We ran r2SCAN+rVV10 on Hg4CdTe5 [P3m1, No. 156] and found that its flatness of the equilibrium crystal shape is 1, its proportion of the equilibrium particle surface occupied by the dominant facet type is 44 % and its Wulff-averaged surface energy is 0.31 J/m2.